{"compound": "monoclinic NbWCN", "space_group": "Cm", "system": "neutral interstitial O (Oᵢ), 24-atom supercell, elemental reference states", "method": "rMS-RPBEl", "remark": "doubtful: it includes the strain energy of another functional's geometry", "formation energy [eV]": 3.9}
{"compound": "tetragonal RuIr₃", "space_group": "P4/mmm", "system": "neutral Ir vacancy (V_Ir) (next to 12 Ir), supercell of 32 atoms, under iridium-rich conditions", "method": "AM05", "remark": "doubtful: it includes the strain energy of another functional's geometry", "formation energy [eV]": 2.2}
{"compound": "C14 Be₂W", "system": "neutral interstitial H (Hᵢ), supercell of 36 atoms, under beryllium-rich conditions", "method": "LAK", "remark": "doubtful: it includes the strain energy of another functional's geometry", "formation energy [eV]": 0.8}
{"compound": "triclinic Y₈GaAl₂", "space_group": "P1̄", "system": "neutral Al interstitial (Alᵢ), 33-atom supercell, elemental reference states", "method": "r2SCAN meta-GGA", "formation energy [eV]": -0.1}
{"compound": "tetragonal Ba₃Nb₂S₇", "space_group": "I4/mmm", "system": "neutral Ba vacancy (V_Ba) (12-fold site), 24-atom supercell, elemental reference states", "method": "MACE-MPA-0 (machine-learned potential)", "formation energy [eV]": 4.5}
{"compound": "monoclinic CsAgAu₂Se₂", "space_group": "C2/m", "system": "neutral Cs vacancy (V_Cs), 36-atom supercell, elemental reference states", "method": "PET-MAD-S 1.6 (machine-learned potential)", "formation energy [eV]": 3.1}
{"compound": "orthorhombic VRh₂Pt", "space_group": "Ama2", "system": "neutral Rh vacancy (Vac_Rh) (next to 2 Pt, 6 Rh and 4 V), 32-atom supercell, elemental reference states", "method": "PET-OMat-S (machine-learned potential)", "formation energy [eV]": 2.1}
{"compound": "tetragonal Au₇CuAl₂", "space_group": "I4/mmm", "system": "neutral Al vacancy (V_Al), 30-atom supercell, elemental reference states", "method": "r²SCAN+D3(BJ)", "formation energy [eV]": 1.5}
{"compound": "ScZr9In2", "space_group": "P4/mmm", "system": "neutral Zr vacancy (site 3 of 4), 24-atom cell, from the pure elements", "method": "rSCAN", "remark": "doubtful: it includes the strain energy of another functional's geometry", "formation energy [eV]": 1.8}
{"compound": "hexagonal ScPt₂Zn₃", "space_group": "P6/mmm", "system": "neutral Zn vacancy (V_Zn), 36-atom supercell, elemental reference states", "method": "r2SCAN meta-GGA", "formation energy [eV]": 1.1}
{"compound": "Ti5MnIr6", "space_group": "Immm", "system": "neutral Mn-on-Ir antisite (13-fold site), 24-atom cell, from the pure elements", "method": "DFT (PBEsol)", "formation energy [eV]": 1.2}
{"compound": "rhombohedral Ag₆InGa₈", "space_group": "R3̄", "system": "neutral antisite In on the Ga sublattice (In_Ga) (10-fold site), 30-atom supercell, elemental reference states", "method": "HSE06 hybrid DFT", "remark": "doubtful: it includes the strain energy of another functional's geometry", "formation energy [eV]": 0.3}
{"compound": "trigonal RbNaPtF₆", "space_group": "P312", "system": "neutral F vacancy (V_F), 27-atom supercell, elemental reference states", "method": "HSE06 hybrid DFT", "remark": "doubtful: it includes the strain energy of another functional's geometry", "formation energy [eV]": 3.3}
{"compound": "trigonal Ga₆Se₅S", "space_group": "P3m1", "system": "neutral Ga vacancy (V_Ga) (site 6 of 6), 36-atom supercell, elemental reference states", "method": "r²SCAN+D3(BJ)", "formation energy [eV]": 3.1}
{"compound": "rhombohedral CaBi₂ZrO₆", "space_group": "R3", "system": "neutral Ca interstitial (Caᵢ), 30-atom supercell, elemental reference states", "method": "DFT (PBEsol)", "formation energy [eV]": 0.1}
{"compound": "CaIr4Zn8", "space_group": "I4/mmm", "system": "neutral Zn vacancy (next to 1 Ca, 4 Ir and 5 Zn), 26-atom cell, from the pure elements", "method": "PET-OMAD-S (machine-learned potential)", "formation energy [eV]": 1.2}
{"compound": "hexagonal Ca₃InN₃", "space_group": "P6₃/m", "system": "neutral interstitial H (Hᵢ), 28-atom supercell, elemental reference states", "method": "HSE06 hybrid DFT", "remark": "doubtful: it includes the strain energy of another functional's geometry", "formation energy [eV]": -0.4}
{"compound": "monoclinic Y₂AuZn₅", "space_group": "P2₁/m", "system": "neutral Zn vacancy (V_Zn) (5-fold site), 32-atom supercell, elemental reference states", "method": "r2SCAN meta-GGA", "formation energy [eV]": 1.2}
{"compound": "rhombohedral Ca₄Mg₃", "space_group": "R3̄", "system": "neutral antisite Ca on the Mg sublattice (Ca_Mg), supercell of 28 atoms, under calcium-rich conditions", "method": "MS2", "remark": "doubtful: it includes the strain energy of another functional's geometry", "formation energy [eV]": 0.2}
{"compound": "Ti6N", "space_group": "P-31m", "system": "neutral Ti interstitial, 28-atom cell, N-rich", "method": "DFT (PBEsol)", "formation energy [eV]": 3.3}
{"compound": "spinel MgIn₂Se₄", "system": "neutral Mg interstitial (Mgᵢ), 28-atom supercell, elemental reference states", "method": "PET-MAD-S 1.6+D3(BJ) (machine-learned potential)", "formation energy [eV]": -0.1}
{"compound": "Cs4Cl3Br", "space_group": "Pm-3m", "system": "neutral Cs vacancy (next to 2 Br and 4 Cl), 32-atom cell, from the pure elements", "method": "r2SCAN meta-GGA", "formation energy [eV]": 5.6}
{"compound": "Mo5Pt4", "space_group": "I4/mmm", "system": "neutral Pt vacancy, 27-atom cell, Mo-rich", "method": "SG4", "remark": "doubtful: it includes the strain energy of another functional's geometry", "formation energy [eV]": 3.2}
{"compound": "tetragonal ZrTaV₂Ge₂", "space_group": "P4mm", "system": "neutral Zr interstitial (Zrᵢ), 24-atom supercell, elemental reference states", "method": "r2SCAN meta-GGA", "formation energy [eV]": 8.2}
{"compound": "rhombohedral Ta₃W", "space_group": "R3̄m", "system": "neutral antisite W on the Ta sublattice (W_Ta), supercell of 32 atoms, under tungsten-rich conditions", "method": "DFT (PBEsol)", "formation energy [eV]": -0.2}
{"compound": "orthorhombic ordered Si₀.₅Ge₀.₃₇₅Sn₀.₁₂₅", "space_group": "Amm2", "system": "neutral antisite Si on the Sn sublattice (Si_Sn), 32-atom supercell, elemental reference states", "method": "GAM", "remark": "doubtful: it includes the strain energy of another functional's geometry", "formation energy [eV]": -1.0}
{"compound": "cubic Ta₆AlGe", "space_group": "Pm3̄", "system": "neutral antisite Al on the Ge sublattice (Al_Ge), 32-atom supercell, elemental reference states", "method": "r2SCAN meta-GGA", "formation energy [eV]": 0.2}
{"compound": "tetragonal CeCr₂CSi₂", "space_group": "P4/mmm", "system": "neutral Cr vacancy (V_Cr), 24-atom supercell, elemental reference states", "method": "DFT (PBEsol)", "formation energy [eV]": 2.5}
{"compound": "trigonal Hf₃SSe₃Te₂", "space_group": "P3m1", "system": "neutral S vacancy (V_S), 36-atom supercell, elemental reference states", "method": "rev-vdW-DF2", "remark": "doubtful: it includes the strain energy of another functional's geometry", "formation energy [eV]": 4.8}
{"compound": "LaIr3Ni2", "space_group": "P6/mmm", "system": "neutral Ir-on-Ni antisite, 36-atom cell, from the pure elements", "method": "BEEF-vdW", "remark": "doubtful: it includes the strain energy of another functional's geometry", "formation energy [eV]": 0.6}
{"compound": "monoclinic Ge₄Si₁₁C", "space_group": "Cm", "system": "neutral Si vacancy (V_Si) (site 3 of 11), 32-atom supercell, elemental reference states", "method": "DFT-LDA", "remark": "doubtful: it includes the strain energy of another functional's geometry", "formation energy [eV]": 2.0}
{"compound": "hexagonal Sc₂Zn₃Al", "space_group": "P6₃/mmc", "system": "neutral Zn vacancy (V_Zn), 36-atom supercell, elemental reference states", "method": "r2SCAN meta-GGA", "formation energy [eV]": 1.7}